Simulation summary

We ran HSE06 on AlGaS2Te [P43, no. 78] and found that its E_form is -0.84 eV atom⁻¹.